{"formula": "pristine wurtzite ZnO(10-10)", "case": "surface Zn atom (bonded to 3 O, and to Cl of the adsorbate; 0.1 Å below the adsorbate-free surface's top heavy atom; one of 2 alike) beside intact adsorbed HfCl4, coverage 0.75 per nm²", "xc": "r2SCAN ΔSCF on r2SCAN+rVV10 geometries", "remark": "its lab check passed, but had no case like this", "binding energy offset of the zinc 2p3/2 photoemission peak from the substrate's own peak [eV]": 1.00, "Zn 2p3/2 CLS in the initial-state approximation, relative to the substrate peak [eV]": 0.97, "Zn 2p3/2 core-level shift from the substrate line (final-state part only) [eV]": 0.03}
{"formula": "bare zinc-blende ZnS(110)", "case": "surface Zn atom (bonded to 3 S, and to N of the adsorbate; level with the adsorbate-free surface's top heavy atom) beside intact adsorbed SiMe3(NMe2), coverage 0.82 per nm²", "xc": "HSE06 ΔSCF on r2SCAN+rVV10 geometries", "remark": "its lab check passed, but had no case like this", "binding energy offset of the zinc 2p3/2 photoemission peak from the substrate's own peak [eV]": -0.23}